Calculated properties

* orthorhombic ordered Cd0.25Hg0.75Se0.25Te0.75 (space group No. 38): PBEsol shear modulus (Hill average) 13.52 GPa, Young's modulus (Hill average) 36.76 GPa, Poisson's ratio (Hill average) 0.360, longitudinal speed of sound in a polycrystal 2.890 km/s, transverse speed of sound in a polycrystal 1.353 km/s, elastic Debye temperature 141.3 K
* tetragonal CaY2Ag2Au (space group No. 107): MACE-MPA-0 (machine-learned potential) shear modulus (Hill average) 25.57 GPa, Young's modulus (Hill average) 65.67 GPa, elastic constant C11 89.67 GPa, elastic constant C12 30.06 GPa, elastic constant C13 33.57 GPa, elastic constant C33 82.46 GPa
* tetragonal Ba2ZnAl7 (space group No. 115): PBEsol shear modulus (Hill average) 35.95 GPa, Young's modulus (Hill average) 88.71 GPa, elastic constant C11 98.36 GPa, elastic constant C12 22.33 GPa, elastic constant C13 39.63 GPa, elastic constant C33 103.0 GPa
* NaLiSn2Br6 (space group R3): PET-OMat-S (machine-learned potential) shear modulus (Hill average) 4.72 GPa, Young's modulus (Hill average) 12.14 GPa, elastic constant C11 16.51 GPa, elastic constant C12 8.56 GPa, elastic constant C13 5.17 GPa, elastic constant C33 15.02 GPa
* tetragonal ordered Zr0.5Ti0.5Fe (space group No. 123): PET-OMat-S (machine-learned potential) shear modulus (Hill average) 72.96 GPa, Young's modulus (Hill average) 190.1 GPa, elastic constant C11 297.5 GPa, elastic constant C12 80.74 GPa, elastic constant C13 96.88 GPa, elastic constant C33 301.8 GPa
* Al2NP (space group P-4m2): LDA shear modulus (Hill average) 60.93 GPa, Young's modulus (Hill average) 158.0 GPa, elastic constant C11 203.3 GPa, elastic constant C12 83.19 GPa, elastic constant C13 106.8 GPa, elastic constant C33 166.5 GPa
* trigonal Sc3In2GaN6 (space group No. 164): PET-OMAD-S (machine-learned potential) shear modulus (Hill average) 89.78 GPa, Young's modulus (Hill average) 233.3 GPa, elastic constant C11 356.7 GPa, elastic constant C12 138.5 GPa, elastic constant C13 100.3 GPa, elastic constant C33 352.3 GPa
* rhombohedral FeScF6 (space group No. 148): PBEsol shear modulus (Hill average) 25.07 GPa, Young's modulus (Hill average) 45.75 GPa, elastic constant C11 45.64 GPa, elastic constant C12 -26.02 GPa, elastic constant C13 9.28 GPa, elastic constant C33 68.96 GPa
* orthorhombic ordered Mg0.25Cd0.5Hg0.25S (space group No. 38): PET-OMat-S+D3(BJ) (machine-learned potential) shear modulus (Hill average) 16.12 GPa, Young's modulus (Hill average) 44.26 GPa, Poisson's ratio (Hill average) 0.373, longitudinal speed of sound in a polycrystal 4.037 km/s, transverse speed of sound in a polycrystal 1.818 km/s, elastic Debye temperature 209.9 K
* orthorhombic ordered GdCoSi0.5Ge2.5 (space group No. 38): MACE-MPA-0 (machine-learned potential) shear modulus (Hill average) 54.74 GPa, Young's modulus (Hill average) 142.0 GPa, highest zone-centre vibration of the computed cell 366.6 cm⁻¹, energy of mixing from GdCoSi3 and GdCoGe3 in the I4mm structure 13.71 meV/atom, Poisson's ratio (Hill average) 0.297, longitudinal speed of sound in a polycrystal 4.943 km/s
* tetragonal LiZn2GaO4 (space group No. 121): PET-MAD-S 1.6 (machine-learned potential) shear modulus (Hill average) 43.18 GPa, Young's modulus (Hill average) 115.5 GPa, elastic constant C11 143.0 GPa, elastic constant C12 98.31 GPa, elastic constant C13 107.8 GPa, elastic constant C33 151.6 GPa
* hexagonal SrAu3Ag2 (space group No. 191): SevenNet-0 (machine-learned potential) shear modulus (Hill average) 19.63 GPa, Young's modulus (Hill average) 54.14 GPa, elastic constant C11 90.88 GPa, elastic constant C12 54.64 GPa, elastic constant C13 64.63 GPa, elastic constant C33 142.2 GPa